Simulation summary

[PBEsol + transition-state theory with r²SCAN vibrations] nickel monosilicide (NiSi) (Pnma), Ni_Si–V_Si defect complex (remark: the same calculation in r2SCAN missed its lab check on diffusion in compounds; its lowest form is Ni vacancy plus 2 × Ni on Si's site): log10 Dd ∥ b (defect diffusivity in cm²/s, T = 300 °C) = -10.4
[PBEsol + transition-state theory with r²SCAN vibrations] pentatungsten trisilicide (W5Si3) (I4/mcm), interstitial tungsten (remark: the same calculation in r2SCAN missed its lab check on diffusion in compounds; its lowest form is W on Si's site plus Si interstitial; a lower path may exist): lg D of the defect itself, ⊥ c, 300 °C, D in cm² s⁻¹ = -19.6
[PBEsol + transition-state theory with r²SCAN vibrations] cobalt disilicide (CoSi2) (Fm-3m), silicon vacancy (remark: the same calculation in r2SCAN missed its lab check on diffusion in compounds; the vibrations may not be converged with the k-points): log10(D_defect / cm² s⁻¹) at 300 °C = -16.1
[r²SCAN + transition-state theory with r²SCAN vibrations] the Al vacancy on Al-terminated C2/m CuAl(11-1), top atoms shifted to the lowest form found in the cut's own cell, cell with β = 125° (remark: this method missed its lab check on pure metals' adatoms; its lowest form is Al vacancy plus Al on Cu's site plus Cu on Al's site; another, rearranged cut of this plane is lower; this form of the face wouldn't be stable in equilibrium; the path runs obliquely to this direction): log10 D_defect (cm²/s) at 300 °C, ⊥ [1-10] = -15.0, common logarithm of the surface mass-transport product δD (cm³/s) across [1-10] in stoichiometric material at 100 °C = -35.9, common logarithm of the surface mass-transport product δD (cm³/s) across [1-10] in stoichiometric material at 300 °C = -26.1, common logarithm of the surface mass-transport product δD (cm³/s) across [1-10] in stoichiometric material at 400 °C = -23.4